wurtzite cadmium selenide (P63mc, hexagonal); r²SCAN+rVV10; average second-order on-site IFC of Cd atoms: 89 N/m; average second-order on-site IFC of Se atoms: 118 N/m
BaYCuS3 (Cmcm), holes; HSE06+SOC; Seebeck coefficient (1e+18 cm⁻³ doping, 900 K): 713 uV/K; Seebeck coefficient (1e+19 cm⁻³ doping, 900 K): 515 uV/K; Seebeck coefficient (1e+20 cm⁻³ doping, 900 K): 321 uV/K; Seebeck coefficient (1e+21 cm⁻³ doping, 900 K): 146 uV/K
FeCuBi2O6 (R3, rhombohedral); r²SCAN+U and HSE06; maximum polar-mode LO frequency ωLO: 601 cm-1
LaScB2O6 (R-3, rhombohedral), positive charge carriers (holes); r²SCAN+SOC; Seebeck coefficient (1e+18 cm⁻³ doping, 900 K): 856 uV/K; Seebeck coefficient (1e+19 cm⁻³ doping, 900 K): 658 uV/K; Seebeck coefficient (1e+20 cm⁻³ doping, 900 K): 460 uV/K; Seebeck coefficient (1e+21 cm⁻³ doping, 900 K): 262 uV/K